Computed values

When vacancy-compensated Er-doped HfO2 (monoclinic, P21/c) with 18.8% Er on cation sites and 4.69% vacancies on O sites (0 GPa, Hf26Er6O61 quasirandom supercell, single configuration) is calculated with r²SCAN+rVV10, the mean Bader charge of Er is 2.20 e, the mean Bader charge of Hf is 2.71 e and the mean Bader charge of O is -1.37 e.
When P42/nmc tetragonal HfO2, Er on 6.25% of cation sites, compensating O vacancies on 1.56% of O sites (epitaxial constraint: polar phase (111), biaxial strain +2%, orientation of lowest energy for this phase, 1 SQS, Hf30Er2O63) is calculated with r²SCAN+rVV10 (remark: the tetragonal cell is distorted, and is tetragonal only on average), the mean Bader charge of Er is 2.23 e, the mean Bader charge of Hf is 2.73 e and the mean Bader charge of O is -1.37 e.